## w-AlN, Co_Al defect, +1 charge state, S = 5/2, near-C3v symmetry
DD-PBE0 on HSE06 geometries results
net spin on all the Al atoms: 0.14 electrons
net spin on all the Co atoms: 3.16 electrons
net spin on all the N atoms: 1.70 electrons

## alpha-Al2O3 [#167], Cu_i–Ca_Al pair, -1 charge state, S = 1/2, symmetry close to C3
r2SCAN on HSE06 geometries results
remark: this charge is never the stable one
net spin on all the Al atoms: 0.33 electrons
net spin on all the Ca atoms: 0.00 electrons
net spin on all the Cu atoms: 0.22 electrons
net spin on all the O atoms: 0.46 electrons